Simulation summary

Compound; Symmetry; Case; Method; Remark; Result
the reaction Co(EtCp)2(g) + Al(CH3)3(g) → CoAl(s) + 19/9 cyclo[C(CHCH3)CHCHCHCH](g) + 11/18 H2(g) + 20/9 CH4(g); -; -; ωB97M(2) with measured sublimation enthalpies and rev-vdW-DF2's formation energy of the solid; the same calculation in ωB97M-V missed its lab check; enthalpy change of the reaction at 298 K 1.27 eV
monoclinic ZrO2; P21/c; C on O's site next to C on O's site, charge -1, spin 1/2, on the O site with 4 Zr at a mean 2.21 Å and the O site with 3 Zr at a mean 2.09 Å, about C1 symmetry, nucleus: Zr with 5 O at 2.04 to 2.51 Å and 2 C at 2.14 to 2.18 Å, 2.18 Å from the atom with the most spin; DD-PBE0 on HSE06 geometries; "hardly checked against measurements for such a metal; this charge is never the stable one; much of the isotropic part may be the PAW potential's error; the isotropic part is numerically unsure by about 3 MHz; the orbital term is left out, and may be large; the isotropic part lacks core polarization"; ⁹¹Zr isotropic hyperfine coupling constant 9.32 MHz
Ru; P63/mmc; Cu-H pair (Cu on Ru's site and interstitial H), 96-site supercell, 3.56 Å apart, sharing 2 host neighbours, H beside 6 Ru; RPBE on rescaled r2SCAN geometries; not checked against measurements; Eb (positive if bound) -0.003 eV
alpha-alumina; R-3c, #167; vacant Al site neighboring a C-for-Al substitution, charge +2, C1 but nearly C3 symmetry, local vibrational mode: the 3rd highest of 3, mostly of atoms other than the defect's C; r2SCAN meta-GGA; "its lab check passed, but had no case like this; the ground state's spin is unsure; a nearby empty level may soften the modes too much"; harmonic vibrational frequency 1092 cm⁻¹
a shorted capacitor of wurtzite AlN (0001) between HfN(110) electrodes; -; 8 cation planes thick, rock-salt HfN strained to fit the film, abrupt single-domain model; r2SCAN+rVV10; not checked against measurements; normal component of the electric field within the film (negative if directed against the polarisation) -6.5 MV/cm
non-crystalline In–Ga–Zn oxide with [In]:[Ga]:[Zn] = 3:2:1; -; "O atom (bonded to 2 In and 2 Ga; 3.40 Å from the defect) at interstitial H (charge +1; as a hydroxyl; nearest metals Ga at 2.5 Å, In at 2.6 Å, In at 2.8 Å, In at 3.1 Å and In at 3.3 Å)"; r2SCAN meta-GGA; "such values missed their lab check; a learned potential made the glass"; "C_Q(¹⁷O) -2.29 MHz; ηQ 0.89"
4H-SiC; P63mc; C on Si's site next to F on C's site, 4H polytype, charge +2, Cs symmetry, atom: the defect's F, with 2 Si as neighbours; r2SCAN meta-GGA; -; "highest local vibrational mode (LVM) frequency with only this atom allowed to move 309 cm⁻¹; Einstein wavenumber along the intermediate principal axis (all other atoms fixed) 261 cm⁻¹; single-atom vibrational frequency in the softest direction with all other atoms frozen 226 cm⁻¹"
fluorinated rutile SnO2(110), with 4.7 terminal F and 4.7 bridging F per nm²; -; recoil ejection of F from the surface, kick along the outward normal to the F atom, which has 1 F-Sn bond to the surface and is outermost, 1.29 nm² cell at 0 K; r2SCAN molecular dynamics; "not checked against measurements; not converged with the k-mesh; from the kinematics of one elastic head-on hit from behind, so not a sputtering threshold"; "kinematic minimum of the He ion energy for producing the threshold recoil 7.88 eV; kinematic minimum of the Ne ion energy for producing the threshold recoil 4.54 eV; kinematic minimum of the Ar ion energy for producing the threshold recoil 5.19 eV; kinematic minimum of the Kr ion energy for producing the threshold recoil 7.52 eV; kinematic minimum of the Xe ion energy for producing the threshold recoil 10.3 eV; minimum incident electron energy to transfer the threshold recoil energy 37.8 keV"
gas-phase TS for protolytic formation of W(CH3O)3Br2 from W(CH3O)2Br3 and CH3OH with release of HBr; -; doublet path; ωB97X-D3(BJ); -; "bond-forming H···Br distance 1.44 Å; Mayer bond order of the developing hydrogen–bromine bond 0.91"
rutile germanium dioxide; P42/mnm, #136; Tc-for-Ge substitution, charge -1, spin 1, about D2h symmetry, nucleus: Ge with 6 O at 1.84 to 1.92 Å, 3.46 Å from the atom with the most spin, mean of 4 alike; HSE06 hybrid DFT; -; "nuclear quadrupole coupling constant CQ of ⁷³Ge 24.8 MHz; quadrupolar asymmetry parameter ηQ 0.61; spin-up minus spin-down electron count in the atom's Voronoi cell 0.005 electrons; s-orbital spin population in the atom's PAW sphere 0.003 electrons; p-projected spin magnetization within the atom's PAW sphere 0.002 electrons; atomic d spin population ρd (PAW sphere) 0.001 electrons"
amorphous InGaZnO4 with 6.9 OH per nm²; -; band of the O-H stretch of OH bonded to Ga and In (2 modes per cell) at the reacting site before the step O-H* + O-AlCl2* → (O)2AlCl* + HCl (earlier: AlCl3 monomer binds at O-H and loses Cl as HCl), 1.2 nm² cell; rev-vdW-DF2; "not checked against measurements; one small patch, and a learned potential made the glass; other bonds also changed, which the equation doesn't show"; per-cell infrared absorption intensity for light polarized normal to the surface 34 km/mol
α-cristobalite SiO2(101) slab with 4.9 single Si–OH groups per square nanometer of surface; -; "reaction O-Zr(NMe2)2(OH)* + H2O → O-Zr(NMe2)(OH)2* + HNMe2 (co-reactant's ligand exchange; following O-H* + Zr(NMe2)4 → O-Zr(NMe2)3* + HNMe2 and then O-Zr(NMe2)3* + H2O → O-Zr(NMe2)2(OH)* + HNMe2; the grafted Zr is bonded to one O and one OH of the surface), 1.63 nm² cell"; rev-vdW-DF2//r2SCAN+rVV10; not checked against measurements; "energy change on reactant adsorption (adsorbed minus separated) -0.78 eV; E_rxn (non-interacting reactants to non-interacting products) -0.36 eV; ΔE_rxn (separated reactants → separated products, best site found) -0.63 eV; net energy change for adsorption plus surface reaction, starting from separated reactants and excluding product desorption -1.23 eV; E_des of the gas-phase product 0.87 eV"
amorphous In-Zn mixed oxide with a molar In-to-Zn ratio of 2:1; -; O atom (neighbours Zn at 1.88 Å (which has 5 O), Zn at 1.90 Å (4 O), In at 2.05 Å (5 O)), defect-free, quenched sample 8, 1 eV broadening, energy scale calibrated to ZnO's measured peak; r2SCAN with a full core hole; "not checked against measurements; a learned potential made the glass"; "O K-edge absorption intensity at the top of peak 1 of 5 (as a cross section) 0.65 Mb; σ_abs at O K-edge peak 2 of 5 0.91 Mb; peak absorption cross section σ_peak at the oxygen K edge (3rd peak out of 5) 0.64 Mb; O K-edge XAS peak cross-section (peak 4 of 5) 0.38 Mb; O K-edge XAS peak cross-section (peak 5 of 5) 0.38 Mb"
nitrogen on the oxygen site near the interface of a-Al2O3 on a-InGaZnO4; -; 1.8 Å into the amorphous InGaZnO4 from interface 2, at a site bonded to 2 In + 2 Zn, Fermi level at the VBM of amorphous InGaZnO4, against N2 molecules and O2 molecules; HISS; "one site in one model; includes a wider rearrangement of the stack; not converged with the cell's size; not checked against measurements"; defect formation energy in charge state +2 0.97 eV
CH2N on the Al/Ru-terminated (110) surface of RuAl; -; -; rev-vdW-DF2; this method missed its lab check; ΔEf (vs. CH4(g), NH3(g), H2(g)) 0.55 eV
Si0.5Ge0.5(100)-(2×1) with the single dangling bond of every dimer atom passivated by H; -; "band of the antisymmetric deformation of CH3 bonded to C (mixed with the scissor of CH2 bonded to C and N; antisymmetric deformation of CH3 bonded to N; 8 modes per cell) at the reacting site after the step Si-H* + Hf(NEtMe)4 → Si-Hf(NEtMe)3* + HNEtMe, 1.2 nm² cell"; DFT (PBEsol); "not checked against measurements; one random arrangement of the alloy; the product may have lower forms; rough, from few k-points"; in-plane IR intensity per cell (x + y) 110 km/mol
the reaction CH3CH2CH2CH2* → CH3CH2CH2CH* + H* on Si-terminated TiSi(210) (axes b < c < a); -; -; optB88-vdW//rev-vdW-DF2; "the same calculation in rev-vdW-DF2 missed its lab check; the barrier may be too low, as DFT didn't follow the whole path"; barrier height from the adsorbed reactant to the transition state 0.78 eV
clean, 2×1-reconstructed (001) face of silicon; -; "band of the scissor of GeH2 bonded to Ge (mixed with the scissor of GeH2 bonded to two Ge; one mode per cell) at the reacting site after the step Ge2H6(g) → Ge2H5* + H* (at the two atoms of one dimer (bare Si and bare Ge)), 2.4 nm² cell"; r2SCAN+rVV10; "not checked against measurements; the product may have lower forms"; per-cell infrared absorption intensity for light polarized normal to the surface 2.1 km/mol
amorphous In-Ga-Zn oxide (In:Ga:Zn = 5:1:6); -; O atom (of those within 4 Å) whose 1s level changes most at an O vacancy (charge +2); r2SCAN ΔSCF; "not checked against measurements; a learned potential made the glass; without the cell's charged background, about 0.2 eV higher per unit of positive charge; some sites aren't minima in HSE06; some sites include a lasting rearrangement of the glass"; "O 1s BE shift vs. the defect-free film's O mean (average of 28 sites) 0.41 eV; ΔBE(O 1s) relative to the O mean in the defect-free film (min of 28 sites) -0.91 eV; O 1s core-level binding energy shift relative to the O average in the defect-free film (maximum over 28 sites) 1.28 eV; O 1s core-level shift (CLS) from the mean O 1s binding energy of the defect-free film, averaged over the 3 sites with 2 In and 1 Zn nearest neighbours 0.13 eV; average O 1s chemical shift for oxygen bonded to 4 In (3 sites, relative to the mean oxygen binding energy in the defect-free film) 0.37 eV; average O 1s chemical shift for oxygen bonded to 1 In, 1 Ga and 2 Zn (5 sites, relative to the mean oxygen binding energy in the defect-free film) 0.66 eV"
pristine m-HfO2(-111); -; ordered monolayer of the carboxylic acid C7H5F9O2 (R-COOH → RCOO* + H*, R = 1H,1H,2H,2H-perfluorohexyl, H* on a surface anion), 2.29 molecules per nm², 1 per cell; r2SCAN+rVV10 on rev-vdW-DF2 geometries; not checked against measurements; energy of reaction per attached molecule starting from the unfunctionalised substrate and the gas (negative if downhill) -3.35 eV
bare Al(111); -; "C atom (bonded to O and Co; one of 2 alike) of intact adsorbed CoCp(CO)2, coverage 0.91 per nm²"; RPBE ΔSCF on r2SCAN+rVV10 geometries; "not checked against measurements; partly dissociated, with a bond stretched by over 18%"; vacuum-referenced C 1s binding-energy shift ΔEb (adsorbate-free work function φ added) from C attached to O and Co in gaseous (η⁵-C₅H₅)Co(CO)₂ -2.61 eV
oxygen vacancy near the interface between HfO2 and Ga-terminated GaAs(001); -; 5.7 Å into the amorphous HfO2 from interface 2, the lower cation-terminated (001) face of GaAs against HfO2, at a site bonded to 3 Hf; TASK; "one site in one model; shallow levels aren't counted"; equilibrium defect charge state across the full band gap of GaAs 1 e
an O vacancy with added F near the interface of orthorhombic Hf0.5Zr0.5O2(100) on amorphous SiO2; -; 0.7 Å into the orthorhombic Hf0.5Zr0.5O2 from interface 1; r2SCAN meta-GGA; "one site in one model; a lower state of another sort isn't counted; not checked against measurements"; "binding energy (positive if bound) relative to a free F atom (Fermi level at the VBM of orthorhombic Hf0.5Zr0.5O2) 3.51 eV; binding energy (positive if bound) relative to a free F atom (Fermi level at mid-gap of orthorhombic Hf0.5Zr0.5O2) 5.73 eV"
bare GaN(10-10); -; ordered monolayer of the thiol C10H5F17S (R-SH → RS* + H*, R = 1H,1H,2H,2H-perfluorodecyl, H* on a surface anion), 2.43 molecules per nm², 2 per cell; r2SCAN+rVV10 on rev-vdW-DF2 geometries; not checked against measurements; energy of reaction per attached molecule starting from the unfunctionalised substrate and the gas (negative if downhill) -3.74 eV
the aqueous cleavage of the Si-N bond of SiCl(OH)2-NHSiH3 (a cluster model of nitride with leftover Cl) by F⁻ with NH4⁺; -; 3 further explicit waters, etchant at 1 mol/L, its parts already together, associative path; PBE0-D3(BJ)/SMD//B3LYP-D4; this method missed its lab check; "ΔG(separated reactants → adduct IM3) at 25 °C 14.3 kJ mol⁻¹; TS4 Gibbs energy ΔG referenced to the separate reactants at 25 °C (Si–N bond rupture) 24.1 kJ mol⁻¹; free energy of the product complex with respect to the isolated reactants at 25 °C -18.6 kJ mol⁻¹"
layered hexagonal (held flat) AlN with Zn on 16.7% of the cation sites and Zr on 16.7% of the cation sites; -; clamped to the wurtzite phase's (0001) plane at -3% biaxial strain, one quasi-random Al32Zn8Zr8N48 cell; HSE06 on r2SCAN+rVV10 geometries; this method missed its lab check; calculated energy band gap (counting any defect levels) 2.8 eV
Ta(110) (clean surface); -; "surface Ta atom (bonded to 10 Ta, and to O of the adsorbate; level with the adsorbate-free surface's top heavy atom; one of 2 alike) beside reacted iPrOH (split into C3H7O (on Ta) and H (on Ta)), coverage 0.81 per nm²"; PBEsol ΔSCF on r2SCAN+rVV10 geometries; other products may be lower; "Ta 4f7/2 binding energy (referenced to the Fermi level, calibrated to one measured line) 22.02 eV; Ta 4f7/2 BE shift from the substrate signal 0.46 eV"
OH⁻ attack on a GaCl2(H2O)-SbH2 cluster representing GaSb with Ga–Sb bond rupture in aqueous medium; -; 3 further explicit waters, etchant at 1 mol/L, hydrolysis; ωB97M-V/SMD//B3LYP-D4; "this method missed its lab check; the metal has fewer neighbors than in many solids, so may react far more easily than its film; the metal may hold too few waters; ωB97M-V's barriers on metals are below measured ones"; "ΔE‡_elec(gas) contribution to ΔG‡ (25 °C) 87.3 kJ mol⁻¹; continuum solvation contribution to the Gibbs energy of activation at 25 °C 11.8 kJ mol⁻¹; vibrational zero-point term in the activation Gibbs energy at T = 25 °C -2.3 kJ mol⁻¹; ΔH_therm contribution to ΔG‡(25 °C) -3.5 kJ mol⁻¹; entropic component of the activation free energy (−TΔS, 25 °C) 5.7 kJ mol⁻¹"
gallium phosphide; -; Ta-for-Ga substitution, net spin 1 μB at charge +1 and 2 μB at charge 0; HISS; such values missed their lab check; "E_rel (q = +1, from the q = 0 geometry) 0.12 eV; electron–phonon coupling strength (Huang–Rhys factor) in charge state +1, from the geometry of charge state 0 4.4; ħω_eff, charge state q = +1, along the +1/0 configuration coordinate 25 meV; E_rel (q = 0, from the q = +1 geometry) 0.12 eV; electron–phonon coupling strength (Huang–Rhys factor) in charge state 0, from the geometry of charge state +1 4.3; ħω_eff, charge state q = 0, along the +1/0 configuration coordinate 26 meV"
ordered In0.5Al0.5P; P-4m2, #115; B-for-In substitution; r2SCAN with HSE06 band edges; -; stable dopant charge state q (the only one) 0.00 e
In-substituted wurtzite GaN (16.7% cation-site substitution); -; (0001) film at -3% biaxial strain, one quasi-random Ga40In8N48 cell, lowest unconstrained path found for polarization reversal in 48 formula units; DFT-LDA; not checked against measurements; ferroelectric switching energy barrier 136.0 meV per formula unit
gas-phase dissociative electron attachment e⁻ + YH(NMe2)2 → YH(NMe2)⁻ + NMe2; -; -; r2SCAN-D4//ωB97X-D3(BJ); not checked against measurements; thermochemical threshold at 0 K 2.87 eV